Simulation summary

| Formula | Case | Functional | Remark | Result |
|---|---|---|---|---|
| bare W(110) | etch step HBr(g) → Br (on 3 W) + H (on 3 W) (HBr breaking its H-Br bond), 1.13 nm² cell | RPBE//r²SCAN+rVV10 | not checked against measurements | E_ads before reaction (negative = bound) 0.02 eV; reaction energy with the separated reactants as the zero of energy -2.28 eV |
| Cl-passivated Si0.75Ge0.25(001)-(2×1) strained to the Si lattice constant (−1.0%) | reaction H2(g) + Cl* → H* + HCl(g) (exchange with a surface group; the two bonds swap partners) at a surface Si atom, 2.36 nm² cell | r²SCAN+rVV10 | not checked against measurements; one random arrangement of the alloy | E_ads before reaction (negative = bound) -0.03 eV; E_rxn (separated products vs. separated reactants) 0.77 eV; reaction energy ΔE, separated reactants → adsorbed products (before desorption) 0.60 eV; desorption energy of the gaseous product 0.18 eV |
| amorphous SiO2 with 4.1 OH/nm² | reaction O-H* + SiCl4 → O-SiCl3* + HCl (first ligand exchange), 1.45 nm² cell | HSE06-D3(BJ)//r²SCAN+rVV10 | not checked against measurements; one patch of a glass that a learned potential made | E_ads before reaction (negative = bound) -0.77 eV; E_rxn (separated products vs. separated reactants) -0.35 eV; E_rxn at the most stable site found (separated products vs. separated reactants) -0.71 eV; reaction energy ΔE, separated reactants → adsorbed products (before desorption) -0.71 eV; desorption energy of the gaseous product 0.36 eV |
| β-Si3N4(0001) terminated with 6.0 NH2 and 6.0 NH groups per nm² | reaction N-H* + Si(nPr)Cl3 → N-Si(nPr)Cl2* + HCl (first ligand exchange), 1.50 nm² cell | ωB97M-V//r²SCAN+rVV10 with a CCSD(T) cluster correction | not checked against measurements | E_ads before reaction (negative = bound) -0.58 eV |
| H/Si(001)-(2×1) with unrebonded SB-type steps | reaction SiH2(g) + H* → SiH3* (insertion in a surface bond) at a surface Si atom at a step's edge, 4.73 nm² cell | ωB97M-V//r²SCAN+rVV10 | not checked against measurements; a structure isn't fully relaxed | E_ads before reaction (negative = bound) -0.90 eV; reaction energy with the separated reactants as the zero of energy, to the product -2.55 eV |
| H-covered 4H-SiC(0001) with one adatom bound to each topmost Si | etch step (*C)3SiH + HCl(g) → (*C)3SiCl + H2(g) (HCl replacing H), 0.98 nm² cell | rev-vdW-DF2//r²SCAN+rVV10 | not checked against measurements; on the hexagonally stacked one of this polytype's two terraces | adsorption energy E_ads before reaction (negative = exothermic) -0.12 eV; energy of reaction for infinitely separated reactants and products -0.96 eV; energy of the adsorbed products relative to the separated reactants -1.00 eV; desorption energy of the gas-phase product 0.04 eV |
| clean AlN(11-20) surface | reaction Mg(C5H5)2(g) → MgC5H5* + C5H5* (dissociative adsorption; MgC5H5 goes to the N atom and C5H5 to the Al atom) at two top atoms that surface each other across a trough (bare Al and bare N), 1.07 nm² cell | HSE06-D3(BJ)//r²SCAN+rVV10 | not checked against measurements; crowded by its periodic images | E_ads before reaction (negative = bound) -2.33 eV |
| H-covered Si(001)-2×1 | reaction SnCl4(g) + H* → SnCl3* + HCl(g) (exchange with a surface group; the two bonds swap partners) at a surface Ge atom next to Si, 2.36 nm² cell | rev-vdW-DF2//r²SCAN+rVV10 | not checked against measurements | E_ads before reaction (negative = bound) -0.35 eV; E_rxn (separated products vs. separated reactants) -0.61 eV; reaction energy ΔE, separated reactants → adsorbed products (before desorption) -0.86 eV; desorption energy of the gaseous product 0.26 eV |
| amorphous Al2O3 with an OH coverage of 7.2 nm⁻² | etch step HBr(g) → Br (held as an anion, near the surface but with no covalent bond to it) + H (on 1 OH) (HBr splitting its H-Br bond, starting over Al and O), 1.11 nm² cell | RPBE//r²SCAN+rVV10 | not checked against measurements; one patch of a glass that a learned potential made; the surface is metastable, as it has a lower form | E_ads before reaction (negative = bound) -0.02 eV; reaction energy with the separated reactants as the zero of energy 0.11 eV; E_product − E_reactants for the same dissociation (reactants separated, product the lowest in energy found and possibly bonded otherwise than written) -0.66 eV |
| adsorbate-free Cu(111) | reaction aniline → NHPh* + H* (dissociative adsorption), 0.88 nm² cell | rev-vdW-DF2//r²SCAN+rVV10 | not checked against measurements | E_ads before reaction (negative = bound) -0.86 eV; reaction energy with the separated reactants as the zero of energy, to the product -0.06 eV; E_rxn at the most stable site found (product vs. separated reactants) -0.26 eV |
| Si(001)-(2×1):H with one As atom in the nearest like top-layer position not directly bonded to the reaction site, which is itself not part of the H coverage | reaction SiHCl3(g) → SiHCl2* + Cl* (dissociative adsorption) at the two atoms of one dimer (bare Si and bare Si), no H on As, 2.36 nm² cell | rev-vdW-DF2//r²SCAN+rVV10 | not checked against measurements | E_ads before reaction (negative = bound) -0.39 eV; reaction energy with the separated reactants as the zero of energy, to the product -2.29 eV |
| bare (-111) surface of monoclinic HfO2 | reaction Hf(NEtMe)4 → Hf(NEtMe)3* + NEtMe* (dissociative adsorption), 1.31 nm² cell | HSE06-D3(BJ)//r²SCAN+rVV10 | not checked against measurements; a more strongly bound state lies off this path | E_ads before reaction (negative = bound) -3.85 eV |
| Ge(110) surface with all other surface sites capped by H | reaction GeH4(g) → GeH3* + H* (dissociative adsorption) at two bonded surface atoms (bare Ge and bare Ge), 1.36 nm² cell | rev-vdW-DF2//r²SCAN+rVV10 | not checked against measurements | E_ads before reaction (negative = bound) -0.26 eV; reaction energy with the separated reactants as the zero of energy, to the product -1.35 eV |
| clean surface of amorphous InGaZnO4 | etch step CHF3(g) → CHF2 (on 1 O) + F (on 1 Ga) (CHF3 breaking its C-F bond), 1.16 nm² cell | RPBE//r²SCAN+rVV10 | not checked against measurements; one patch of a glass that a learned potential made | E_ads before reaction (negative = bound) -0.03 eV; reaction energy with the separated reactants as the zero of energy -1.07 eV |
| TiN(111), with a full layer of NH in the places of the next N | reaction N-H* + HfCl4 → N-HfCl3* + HCl (first ligand exchange), 0.93 nm² cell | rev-vdW-DF2//r²SCAN+rVV10 | not checked against measurements | E_ads before reaction (negative = bound) -1.32 eV; E_rxn (separated products vs. separated reactants) -1.04 eV; reaction energy ΔE, separated reactants → adsorbed products (before desorption) -1.44 eV; desorption energy of the gaseous product 0.40 eV |
| otherwise H-terminated Si(001)-(2×1) | reaction SiHCl3(g) → SiHCl2* + Cl* (dissociative adsorption; SiHCl2 goes to the P atom and Cl to the Si atom) at the two atoms of one dimer (bare Si and bare P), 2.36 nm² cell | HSE06-D3(BJ)//r²SCAN+rVV10 with a ωB97M-V cluster correction | not checked against measurements | E_ads before reaction (negative = bound) -0.50 eV |
| bare (10-10) surface of GaN | etch step *NH + HBr(g) → Br (on 1 Ga) + *NH-H (HBr splitting its H-Br bond; once the site has reacted with 1 HBr), 0.99 nm² cell | RPBE//r²SCAN+rVV10 | not checked against measurements | adsorption energy E_ads before reaction (negative = exothermic) -0.08 eV; product energy minus the sum of the isolated reactant energies -1.15 eV |